First-principles data

| crystal | symmetry | case | theory | remark | result |
|---|---|---|---|---|---|
| gas-phase fragmentation of the SiF2BrI⁻ anion to I⁻ and neutral SiF2Br | - | - | ωB97M-V//ωB97X-D3(BJ) | not checked against measurements | 0 K dissociation energy 1.45 eV |
| L12 Al3Sc | - | Re_Sc | RPBE | not checked against measurements | one third of the trace of the isotropic elastic dipole tensor, Tr(P)/3 (positive if the defect expands the lattice) -5.9 eV |
| Sr-Si co-doped wurtzite AlN with 4.17% Sr and 4.17% Si on the cation sites | - | unstressed, disorder represented by a single Al44Sr2Si2N48 quasirandom cell | r2SCAN+rVV10 | - | piezoelectrically stiffened longitudinal sound velocity along the c axis 10.67 km s⁻¹ |
| rutile GeO2 | P4_2/mnm | F_O, charge state +1 | r²SCAN | - | fluorine–germanium distance for the 2 closest germanium neighbors 2.02 Å; longitudinal force constant ΦL(F–Ge) for the 2 Ge atoms nearest to F 0.8 eV/Å²; F–Ge distance (3rd nearest Ge atom) 2.07 Å; spring constant for stretching between fluorine and the 3rd closest germanium atom -0.8 eV/Å²; shortest F–O interatomic distance 2.41 Å; F–O stretching force constant for the nearest O atom 5.8 eV/Å² |
| gas-phase reaction Sc(vinyl)3 → ScH(vinyl)2 + C2H2 | - | - | transition-state theory on CCSD(T)//PBE0-D3(BJ) | not checked against measurements; the saddle lies below the separated products | log10 k_uni (s⁻¹) in the high-pressure limit at 200 °C -4.4; log10 k_uni (s⁻¹) in the high-pressure limit at 300 °C -0.6; log10 k_uni (s⁻¹) in the high-pressure limit at 400 °C 1.6 |
| S substituting for Ti at the (113) twin boundary in C54 TiSi2 | - | one solute atom per 0.72 nm², with a the shortest axis and c the longest | PBEsol | not checked against measurements; the fracture surfaces are metastable | solute-induced change in the work of separation per solute atom in the Rice-Wang model, lowest-energy site on either fracture surface (negative = embrittling) -2.59 eV |
| the gas-phase protolysis Sc(N(CH3)2)3 + HCl → Sc(N(CH3)2)2Cl + HN(CH3)2 | - | - | r2SCAN-D4//ωB97X-D3(BJ) | the same calculation in ωB97M-V missed its lab check on transition metals' reaction enthalpies | 298 K reaction enthalpy -129.9 kJ mol⁻¹ |
| tetragonal BaTiO3 | P4mm | La on Ti's site | DD-RSH-CAM | the perfect host is probably unstable at 0 K; this method missed its lab check on levels | photoluminescence linewidth at room temperature for recombination of a conduction-band electron with the defect in charge state 0 0.72 eV |
| P at the Σ13 (31-40)[0001] STGB in hcp Ru | - | substitutional at the most open Ru site, one solute per 0.83 nm² | r²SCAN | this method missed its lab check | E_seg relative to a substitutional site in bulk Ru (negative if bound) -0.33 eV |
| bare tungsten(110) | - | reaction HfCpCl3 → C5H4Cl3Hf* + H* (by C-H scission; HfCpCl3 = trichloro(cyclopentadienyl)hafnium) at a full inhibitor layer of acetic acid (bound by AcOH → C2H3O2* + ½ H2; 7.4 per nm²), less one molecule per cell,, simulation cell cross-section 1.48 nm² | optB88-vdW//r2SCAN+rVV10 | not checked against measurements; from a constrained structure, not a true saddle | apparent activation energy relative to the separated reactants 3.38 eV; energy barrier with respect to the adsorbed state 3.92 eV; change in transition-state energy due to the inhibitor (inhibited − uninhibited, most favorable site on each) 5.58 eV |
| SiC | P6_3mc | C recoil, one simulation of a 22.6 eV primary knock-on atom with 4 bonds to Si on one of the crystallographically distinct 4H sites, supercell of 192 atoms at 0 K, launched in the [-0.03 -0.97 1 0.8] direction, 57° from head-on to a bonded atom, along a line missing the silicon atom 4.1 Å ahead by 1.6 Å | r2SCAN molecular dynamics | - | residual C vacancy count 1; residual Si vacancy count 0.00; number of surviving interstitials, off-site atoms and antisites 2; number of same-species replacements 0.00; final distance of the primary recoil atom from its original lattice site 3.7 Å |
| decomposition of the NH adsorbate to H and N adatoms on silicon-terminated tetragonal WSi2(112) | - | - | r2SCAN+rVV10//rev-vdW-DF2 | the same calculation in rev-vdW-DF2 missed its lab check; the surface itself rearranges | activation barrier relative to the adsorbed reactant 1.35 eV |
| wurtzite-type AlN with scandium on 25% of the cation sites, segregated to every second (0001) plane | - | Al36Sc12N48 supercell, zero stress | r2SCAN+rVV10 | - | unit-cell edge length a 3.213 Å; c 5.046 Å |
| the gas-phase dissociative electron attachment e⁻ + TMDSO → CH3SiH(O)CH3 + SiHMe2⁻ | - | parent molecule: 1,1,3,3-tetramethyldisiloxane | CCSD(T)//ωB97X-D3(BJ) | not checked against measurements | thermochemical onset at 0 K 4.87 eV |
| a-SiO2 terminated by OH at an areal density of 4.1 nm⁻² | - | band of the bend of OH bonded to Si (the highest in wavenumber of 3 such; one mode per cell) at the reacting site before the step O-H* + SiH3(NiPr2) → O-SiH3* + HNiPr2, supercell cross-section 1.5 nm² | rev-vdW-DF2 | not checked against measurements; one small patch, and a learned potential made the glass | per-cell infrared absorption intensity for light polarized normal to the surface 25 km/mol |
| the 180° domain wall on (31-40) in wurtzite CuBr | - | an IDB* with a kink every 3½ cells, whose step moves those kinks | r2SCAN+rVV10 | - | d_mean(Cu) inside a domain 2.432 Å; mean bond length of Cu at the wall 2.458 Å; ⟨d(Cu)⟩, saddle point of wall motion 2.466 Å |
| CCHCHCHC(C)O* + O* -> CCHCHCC(C)O* + OH* on Ir (211) | - | - | rev-vdW-DF2 | this method missed its lab check | transition-state energy relative to the separately adsorbed reactants 1.70 eV |
| amorphous oxide of indium, gallium and zinc, metal atomic ratio 4:2:3 | - | - | r²SCAN | a learned potential made the glass | P(CN = 4) for In 6 %; P(CN = 5) for In 47 %; P(CN = 6) for In 47 %; P(CN = 7) for In 1 % |
| the transition state in the aqueous cleavage of the In-O bond of In(OH)2(H2O)-OIn(OH)2(H2O) (a cluster model of In2O3) by OH⁻ | - | 3 further explicit waters, etchant at 1 mol/L, hydrolysis; at this point: In-O breaks | B3LYP-D4/C-PCM | - | In–O_LG distance (LG: leaving group) 3.197 Å; imaginary-mode frequency νi (magnitude) 86 cm⁻¹ |
| single iridium adatom on a bare ZrN(100) surface | - | unreacted on the surface | PBEsol | the same calculation in r2SCAN+rVV10 missed its lab check | single-atom adsorption strength relative to the gas-phase atom (higher = more strongly bound) 6.19 eV |
| In substituting for Al at the 180° domain wall on (21-30) in wurtzite AlN | - | array of kinks spaced 2.5 cells apart on an IDB*, wall moves as the kinks move, defect of charge 0, wall area 82 Å²/defect | LDA on r2SCAN+rVV10 geometries | not checked against measurements | Ea for the wall step through the defect, easier direction 0.919 eV; activation energy of the single wall step that crosses the defect, taken in the harder direction 0.930 eV; highest overall energy barrier for domain-wall motion past the defect in the easier direction 1.220 eV; highest overall energy barrier for domain-wall motion past the defect in the harder direction 1.227 eV; domain-wall motion barrier without the defect, for the same wall area 0.976 eV |
| N in the symmetric tilt Σ3(111)/[1-10] GB of fcc Rh | - | lowest-energy interstitial site, one solute atom per 0.75 nm² | r²SCAN | this method missed its lab check | ΔE_seg from a bulk Rh interstitial site (negative = attractive) 0.00 eV |
| gaseous TaF4Cl⁺ | - | doublet, cation of: chlorotetrafluorotantalum | ωB97X-D3(BJ) | - | highest Hirshfeld spin population among the fluorine atoms 0.01; Hirshfeld spin on Cl 0.97 |
| the gas-phase ion-pair formation e⁻ + ZnEt → Zn⁺ + C2H5⁻ + e⁻ | - | - | CCSD(T)//ωB97X-D3(BJ) | not checked against measurements | thermochemical onset at 0 K 10.11 eV |
| slab model of the tetragonal HfO2 (001) surface (P42/nmc, free-standing, 2 cation layers) | - | Miller indices referred to a 3.6 × 3.6 × 5.2 Å cell, 2 H2O adsorbed per 25 Å² surface cell on each side | r2SCAN+rVV10 | not checked against measurements; the film left that phase as it relaxed, and what it became depends on the search | mean cation–OH bond distance for 2-fold coordinated OH at the surface 2.19 Å; average Bader charge of surface OH bonded to 2 cations -0.68 e |
| atomic Cl adsorbed on Mo(111) | - | - | rev-vdW-DF2 | this method missed its lab check | adsorbate binding energy (negative = attractive) -4.40 eV; formation energy referenced to gas-phase HCl and H2 -2.13 eV |
| the gas-phase reaction AsMe2(iPr) → AsMe2 + iPr | - | - | PBE0-D3(BJ) | - | As-C bond distance to the departing ligand in the reactant complex 1.983 Å; total bond order to the leaving ligand (Wiberg-Mayer analysis) 0.93; reciprocal of the compliance constant of the bond that breaks 226 N/m; sum of Bader atomic charges over the leaving ligand in the reactant -0.26 e; electronic dissociation energy with fragments kept at their geometries in the reactant 285 kJ mol⁻¹ |
| Ni adatom on free-standing single-layer 1H-MoS2 under 6% biaxial tensile strain, with one S vacancy in the top face and one in the bottom face as close as possible | - | TS for passing through the sheet | r2SCAN+rVV10 | the saddle is unconfirmed; a lower path may be missing | out-of-plane distance from the center plane of the sheet 0.23 Å; Bader effective charge of Ni, positive for electron loss -0.51 e; local magnetic moment on the Ni atom from Hirshfeld partitioning 0.01 μ_B; total magnetization 2 μ_B; shortest Ni-Mo distance 2.27 Å; deformation energy of the sheet 0.43 eV |
| β-Si3N4 | - | averaged over crystallographic directions | PBEsol (partly with r2SCAN force constants) + Boltzmann transport (3- and 4-phonon scattering) | the same calculation in r2SCAN missed its lab check; this method makes the pure crystal's conductivity far too high | κph at room temperature for monoisotopic material 170 W m⁻¹ K⁻¹ |
| free-standing (010) slab of monoclinic (P21/c) ZrO2 with 6 cation layers | - | lattice relaxed parallel to the surface, original as-cut areas, both faces bare | one-shot HSE06 on r2SCAN+rVV10 orbitals and geometries | this method missed its lab check; the k-mesh can miss a band edge | ionization energy from the bulk VBM averaged over both surfaces 8.79 eV |
| tetragonal PbZr0.5Ti0.5O3(001) film (space group P4mm) between two short-circuited SrO-terminated SrMoO3(001) electrodes | - | 17 cation planes thick, ending in (Zr,Ti)O2, ordered alloy, cubic perovskite SrMoO3 strained to fit the film, abrupt single-domain model | HSE06 band edges on the r2SCAN+rVV10 line-up | this method missed its lab check; carriers spilled into the film in r2SCAN+rVV10, so barriers and fields reflect a pinned band edge, not the interface | Schottky barrier for electrons ΦBn (P away from the contact) 1.60 eV; electron Schottky barrier height with polarization pointing toward the interface -0.25 eV; p-type SBH (polarization away from the interface) 1.97 eV; hole injection barrier at the electrode to which the polarization points 3.82 eV |
| isolated neutral Mn–In atom pair | - | lowest electronic state found, unrestricted calculation | scalar-relativistic r2SCAN | - | ⟨S**2⟩ at r = 2.2 Å 7.02; ⟨S**2⟩ at r = 2.4 Å 6.71; ⟨S**2⟩ at r = 2.6 Å 6.82 |